hexagonal GdCuO₂ (P6₃/mmc), biaxially strained by -3% in the (0001) plane; HSE; theoretical electronic band gap 3.9 eV
Ta3ZrW2 (P4/mmm); HSE12; theoretical electronic band gap 0.0 eV